DFT results

Crystal; Space group; System; Functional; Remark; Result
MoO2Cl2 adsorbed on Mo(321) precovered with 5.4 Si per nm²; -; 1.11 nm² cell; optB88-vdW//rev-vdW-DF2; "the same calculation in rev-vdW-DF2 missed its lab check on clean surfaces; it may split as it lands; an adsorbed state may be short-lived"; change in adsorbate binding energy from the clean surface (positive = weakened, negative = strengthened) 2.21 eV
Ge(100)-(2×1), with one SH and one H on each dimer, and every SH on the same side of the row; -; "band of the antisymmetric Hf-N stretch of N bonded to two C and Hf (mixed with the rock of CH3 bonded to N; symmetric N-C stretch of CH3 bonded to N; one mode per cell) at the reacting site after the step S-H* + Hf(NMe2)4 → S-Hf(NMe2)3* + HNMe2, 1.3 nm² cell"; DFT-PBEsol; the product may have lower forms; harmonic wavenumber 531 cm⁻¹
fluorinated bixbyite Y2O3(111) at 9.3 F/nm²; -; etch step *YF2 + HF(g) → *YF2-F + H (on 1 O) (HF splitting its H-F bond), before the step the site Y has bonds of 2.20, 2.22, 2.28 and 2.33 (to O) and 2.29 and 2.38 Å (to F), 1.94 nm² slab cell; r²SCAN+rVV10; "not checked against measurements; the surface has many forms, and lower ones may exist"; "energy change on adsorption of the intact reactant (negative if bound) -0.90 eV; reaction energy from separated reactants to product -1.62 eV"
Ta2AlC; P63/mmc; Ir migration by the vacancy mechanism, on Al's site, paired with a vacancy of Al; optB86b-vdW on r²SCAN geometries; the same calculation in r2SCAN missed its lab check; Q at fixed vacancy concentration 0.86 eV
SiH4* on Ni/Si-terminated NiSi(111) bearing 1.3 pre-adsorbed N,N′-diisopropylacetamidinate (iPr-amd) ligands per nm²; -; 1.54 nm² cell, iPr-amd: N,N'-diisopropylacetamidinate; optB88-vdW//rev-vdW-DF2; "the same calculation in rev-vdW-DF2 missed its lab check on clean surfaces; an adsorbed state may be short-lived"; adsorption energy E_ads (negative = bound) -0.42 eV
aqueous conversion of [V(NH2OH)(H2O)5]³⁺ (octahedral, triplet, ligand bound by 1 O on N, protonated at amine N) to [V(NH2OH)(H2O)6]³⁺ (capped trigonal prismatic, triplet, ligand bound by 1 O on N, protonated at amine N); -; "balanced by liquid water; ligand, in any protonation state: hydroxylamine"; r²SCAN-D4/SMD//B3LYP-D4 with no outer waters; not checked against measurements; standard Gibbs free energy change at 25 °C 32.2 kJ/mol
gas-phase protolysis Ti(N(CH3)2)3Cp + HCOOH → Ti(N(CH3)2)3(HCOO) + CpH; -; -; ωB97X-D3(BJ); -; "d(Ti-C) for the reacting bond of reactant 1 2.39 Å; Ti–C Mayer bond order in the first reactant (reacting bond) 1.74; Hirshfeld stockholder charge of the first reactant's titanium atom 0.44 e; reacting H-O bond distance in reactant 2 0.97 Å; Mayer bond index for the H-O bond that reacts in the second reactant 0.95"
ligand-exchange intermediate for NiCl2(g) + AlH(CH3)2(g) → NiHCl(g) + Al(CH3)2Cl(g); -; triplet spin state, new bonds formed and old bonds not yet broken; ωB97X-D3(BJ); -; "ΔS(298 K, 1 bar) relative to separated reactants -142.9 J/(mol K); length of the additional Ni-Al bond between the two reactants 2.69 Å; order of the additional nickel-aluminum bond between the two reacting species from Mayer analysis 0.25; Hirshfeld charge of the first reactant fragment -0.01 e; net spin population on the first reactant fragment 1.88"
vacancy-compensated In-doped HfO2 in the antipolar Pbca structure, 6.25% In on cation sites, 1.56% V_O on O sites; -; epitaxial constraint: polar phase (001), biaxial strain -2%, orientation of lowest energy for this phase, 1 SQS, Hf30In2O63; r²SCAN+rVV10; -; "crystal volume per cation-sublattice site 33.06 Å³; average in-plane stress (positive = tensile, negative = compressive) 0.2 GPa"
polar orthorhombic (Pca21) ZrO2 with Sc on 12.5% of the cation sites and Mo on 6.25% of the cation sites; -; stress-free, one quasi-random Zr26Sc4Mo2O64 cell, single domain, axis 1 the long one and 3 along the polarization as counted from fluorite; DFT-PBEsol; "not checked against measurements; uncertain, as one strain is very soft"; "piezoelectric tensor component d33 -2.9 pm/V; piezoelectric tensor component d31 -5.7 pm/V; piezoelectric tensor component d32 -3.5 pm/V; piezoelectric tensor component d15 -6.4 pm/V; piezoelectric tensor component d24 9.5 pm/V"
conversion of adsorbed HfNF2 and adsorbed hydrogen into adsorbed HfNF and adsorbed HF on Hf/N-terminated HfN(100); -; -; harmonic transition-state theory on r²SCAN+rVV10//rev-vdW-DF2; "the same calculation in rev-vdW-DF2 missed its lab check on barriers; freeing the products takes more than this barrier; the path's real top is probably higher; a lower minimum lies just before the saddle; only an estimate, as no saddle converged; a reactant or product has no intact minimum"; "base-10 logarithm of the per-site forward rate constant in s⁻¹ at 200 °C and unit coverages -17.3; base-10 logarithm of the per-site forward rate constant in s⁻¹ at 300 °C and unit coverages -11.9; base-10 logarithm of the per-site forward rate constant in s⁻¹ at 400 °C and unit coverages -8.1"
pristine NiAl(110); -; ordered monolayer of the alkyne C10H18 (R-C≡CH → RCC* + ½ H2, R = octyl), areal density 3.46 nm⁻², 2-molecule supercell; rev-vdW-DF2; "this kind of calculation missed its lab check; such changes were mostly too negative"; work-function modification Δϕ due to the coating -1.39 eV
aqueous-phase Si–N bond cleavage of Si(OSiH3)3–NHSiH3 (silicon oxynitride cluster) by HF alongside HCl; -; 3 additional explicit water molecules, 1 M preassociated etchant, associative pathway; r²SCAN-D4/SMD//B3LYP-D4; "this method missed its lab check; the change with temperature is unreliable; ωB97M-V's Si-N barriers are far below those from measured etch rates"; log10 of the Eyring rate constant per bond (s⁻¹) at 80 °C and 1 M preassociated etchant 5.4
amorphous 10:1:1 indium-gallium-zinc oxide; -; "In atom (bonded to 4 O; to 5 O without the defect; 2.55 Å from the defect) at an O vacancy (charge +2; the missing O was bonded to 4 In; nearest metals In at 2.1 Å, In at 2.2 Å, In at 2.5 Å, In at 2.6 Å and Zn at 3.4 Å)"; HSE06 on r²SCAN geometries; "such values missed their lab check, which had only other elements; a learned potential made the glass"; ¹¹⁵In NQCC (C_Q) 145 MHz
the aqueous oxidation of the Ge-Si bond of Ge(SiH3)F2-SiH3 (a cluster model of SiGe) by HO2⁻; -; 3 further explicit waters, etchant at 1 mol/L, multistep oxidation; ωB97M-V/SMD//B3LYP-D4; "this method missed its lab check; the change with temperature is unreliable; rough, as its top isn't a saddle; ωB97M-V's barriers for Ge and SiGe are far above those from measured etch rates"; "Gibbs energy of activation at 80 °C taken as the largest increase from the reactants or any preceding minimum on or off the reaction path 53.3 kJ/mol; decadic logarithm of the Eyring–Polanyi rate per bond in s⁻¹ at 80 °C with etchant at 1 mol dm⁻³ 5.0"
NaCl (sodium chloride); Fm-3m, no. 225; mode I cleavage on (210), stepped cut, 5.60 × 12.52 Å cell; PBEsol on rescaled r²SCAN geometries; not checked against measurements; Griffith work of fracture after relaxation (both fracture surfaces together, lowest-energy structure identified by r2SCAN) 0.498 J/m^2